Formula & Symmetry & System & Method & Thermopower at 600 K for a doping level of 1e+18 cm⁻³ [uV/K] & Thermopower at 600 K for a doping level of 1e+19 cm⁻³ [uV/K] & Thermopower at 600 K for a doping level of 1e+20 cm⁻³ [uV/K] & Thermopower at 600 K for a doping level of 1e+21 cm⁻³ [uV/K] \\
\hline
sulvanite-type copper tantalum selenide & P-43m, #215 & holes & r²SCAN + SOC & 673 & 476 & 284 & 125 \\
monoclinic MoN3Y & C2/c, #15 & electrons as charge carriers & r²SCAN + SOC & -748 & -550 & -354 & -170 \\